Computed values

We ran LDA on 1T-HfSe2 (under biaxial strain of -1.2% in the (0001) plane) and found that its strain energy per atom is 3.473 meV per atom and its average in-plane stress (tensile positive) is -1.638 GPa.
We ran rVV10 on Ga6Se5S [P3m1, No. 156] (+1.6% [1-100] uniaxial strain) and found that its strain energy per atom is 1.537 meV per atom and its stress along the uniaxial loading direction (positive for tension) is 1.224 GPa.
When AuAg2 intermetallic [C2/m, No. 12] (under biaxial strain of -0.75% in the (001) plane) is calculated with CHGNet 0.3.0 (machine-learned potential), the strain energy per atom is 0.481 meV per atom and the average in-plane stress (tensile positive) is -0.552 GPa.
When Ag2In [Cmcm] (+1.5% biaxial strain in the (001) plane) is calculated with PBEsol (remark: doubtful), the strain energy per atom is 3.334 meV per atom.
When ScAl2N3 [I-4m2] (+1% uniaxial strain along [001]) is calculated with BEEF-vdW, the strain energy per atom is 0.509 meV per atom and the stress along the uniaxial loading direction (positive for tension) is 1.435 GPa.
We ran MACE-MPA-0 (machine-learned potential) on calcium vanadium oxide (CaV2O6) [C2/m, No. 12] (-1% [001] uniaxial strain) (remark: doubtful: it relaxed to a cell whose proportions differ from the given one's by over 8%) and found that its strain energy per atom is 0.227 meV per atom and its stress along the uniaxial loading direction (positive for tension) is -0.449 GPa.
When ThNBr [P4/nmm] (-0.5% biaxial strain in the (001) plane) is calculated with PET-OMat-S (machine-learned potential) (remark: doubtful: it relaxed to a cell whose proportions differ from the given one's by over 8%), the strain energy per atom is 0.623 meV per atom and the average in-plane stress (tensile positive) is -0.819 GPa.
When Hg4ZnSe2Te3 [Imm2] (+3% shear strain between [001] and [010]) is calculated with rev-vdW-DF2, the strain energy per atom is 1.614 meV per atom and the σ_shear is 0.527 GPa.
When rocksaline MgMoN2 (+2% [0001] uniaxial strain) is calculated with vdW-DF-C09, the strain energy per atom is 5.978 meV per atom and the stress along the uniaxial loading direction (positive for tension) is 9.845 GPa.
We ran PBEsol on Al3P2As [I-4m2, No. 119] (under biaxial strain of +2% in the (001) plane) and found that its strain energy per atom is 6.069 meV per atom and its average in-plane stress (tensile positive) is 2.257 GPa.
When sodium lithium silver iodide (NaLi2AgI4) [I-42m, No. 121] (-3% [110] uniaxial strain) is calculated with r2SCAN, the strain energy per atom is 1.152 meV per atom and the stress along the uniaxial loading direction (positive for tension) is -0.348 GPa.
When HP-Bi2O3 [P31c] (-0.8% biaxial strain in the (10-10) plane) is calculated with r2SCAN, the strain energy per atom is 0.641 meV per atom and the average in-plane stress (tensile positive) is -0.823 GPa.